First-principles data

According to r2SCAN, a defect pair of the O interstitial and the O interstitial (O_i–O_i) in 4H-SiC (space group P63mc) (in its lowest form at each charge) (remark: not checked against measurements) has a lowest principal elastic dipole moment at charge 0 (positive sign: defect expands the lattice) of 17.1 eV, a middle principal value of the elastic dipole tensor Pij at q = 0 (positive = expands the crystal) of 17.1 eV and a largest eigenvalue of the defect force-dipole tensor at charge 0 (positive when the defect expands the lattice) of 36.3 eV.
At the r2SCAN level, a defect pair of an O self-interstitial and Si substituting for Hf (O_i–Si_Hf) in m-HfO2 (in its lowest form at each charge) (remark: not checked against measurements) shows a lowest principal elastic dipole moment at charge 0 (positive sign: defect expands the lattice) of -0.5 eV, a middle principal value of the elastic dipole tensor Pij at q = 0 (positive = expands the crystal) of 10.3 eV and a largest eigenvalue of the defect force-dipole tensor at charge 0 (positive when the defect expands the lattice) of 13.0 eV.
At the HSE06 level, C on Si's site next to a vacancy of Si in diamond cubic Si (space group Fd-3m) (in its lowest form at each charge) shows a minimum eigenvalue of the elastic dipole tensor P(q = +1), electron chemical potential at the VBM (positive for a defect that expands the host) of -21.8 eV, an elastic dipole P_mid (intermediate eigenvalue, positive for outward expansion of the crystal), charge +1, EF = VBM of -21.8 eV and a most positive principal value of the elastic dipole tensor for charge state +1, Fermi level pinned at the VBM (positive for an expansive defect) of -0.2 eV.